Computed values

wurtzite GaN [P6₃mc], iron–fluorine complex (Fe_Ga–F_N), charge +2, spin 5/2, about Cs symmetry, nucleus: Ga with 4 N at 1.93 to 1.97 Å, 3.1 Å from the atom with the most spin, mean of 2 alike | PBEsol on HSE06 geometries (remark: the isotropic part lacks core polarization) | gallium-69 contact hyperfine constant: 6.94 MHz | dipolar hyperfine coupling T(⁶⁹Ga) (A∥ = A_iso + 2T): 1.55 MHz
ZB GaAs, vacancy–gallium complex (Vac_As–Ga_As), charge +2, spin 1/2, about Cs symmetry, nucleus: Ga with 4 Ga at 2.35 to 2.46 Å, part of the defect and with the most spin | DD-PBE0 on HSE06 geometries (remark: probably depends on the cell's size; the isotropic part lacks core polarization) | gallium-69 contact hyperfine constant: -64.1 MHz | dipolar hyperfine coupling T(⁶⁹Ga) (A∥ = A_iso + 2T): 68.0 MHz
monoclinic Ga₂O₃, vacancy–vacancy complex (Vac_O–Vac_O), charge +1, spin 1/2, on the O site with 3 Ga at a mean 1.91 Å and the O site with 3 Ga at a mean 1.87 Å, about C1 symmetry, nucleus: Ga with 4 O at 1.83 to 1.91 Å, 5.79 Å from the atom with the most spin | HSE06 hybrid DFT (remark: this charge is never the stable one; the isotropic part lacks core polarization) | gallium-69 contact hyperfine constant: 37.5 MHz | dipolar hyperfine coupling T(⁶⁹Ga) (A∥ = A_iso + 2T): 1.49 MHz
wurtzite ZnO, gallium–silver complex (Ga_Zn–Ag_Zn), charge +1, spin 1/2, about C1 symmetry, nucleus: Ga with 4 O at 1.83 to 1.87 Å, part of the defect, 3.53 Å from the atom with the most spin | HSE06 hybrid DFT (remark: the isotropic part lacks core polarization) | gallium-69 contact hyperfine constant: -0.90 MHz | dipolar hyperfine coupling T(⁶⁹Ga) (A∥ = A_iso + 2T): 0.28 MHz
zinc-blende GaP, copper dopant on a gallium site, charge 0, spin 1, about C3v symmetry, nucleus: Ga with 4 P at 2.36 to 2.38 Å, 3.81 Å from the atom with the most spin, mean of 6 alike | PBEsol on HSE06 geometries (remark: sensitive to the k-mesh; the isotropic part lacks core polarization) | gallium-69 contact hyperfine constant: -2.27 MHz | dipolar hyperfine coupling T(⁶⁹Ga) (A∥ = A_iso + 2T): 2.50 MHz
InGaZnO₄ [P2/m], vacancy–vacancy complex (Vac_O–Vac_O), Ga and Zn ordered in rows, charge +1, spin 1/2, on the O site with 3 In and 1 Zn at a mean 2.12 Å and the O site with 3 In and 1 Zn at a mean 2.12 Å, about C2h symmetry, nucleus: Ga with 5 O at 1.88 to 2.15 Å, 3.62 Å from the atom with the most spin, mean of 4 alike | DD-PBE0 on HSE06 geometries (remark: this charge is never the stable one; the isotropic part lacks core polarization) | gallium-69 contact hyperfine constant: 14.8 MHz | dipolar hyperfine coupling T(⁶⁹Ga) (A∥ = A_iso + 2T): 0.15 MHz